Lu-doped, O-deficient tetragonal Hf0.5Zr0.5O2 (P42/nmc) with Lu on 6.25% of cation sites and compensating vacancies on 1.56% of O sites, polar-phase (001) in-plane lattice, ε_∥ = -2%, this phase in its lowest-energy epitaxial orientation, single quasirandom Hf15Zr15Lu2O63 supercell by r²SCAN+rVV10 => average bond length of Lu 2.268 Å